Calculated properties

compound; space group; functional; remark; maximum zone-center phonon frequency (no LO-TO splitting) [cm^-1]
Li3MoO3F3; R3; r²SCAN; without LO-TO splitting; 937